Compound	Symmetry	Method	Energy of mixing from In2NP and Al2NP in the Pmc21 structure [meV/atom]
AlIn3N2P2	Cm	PBE	43.02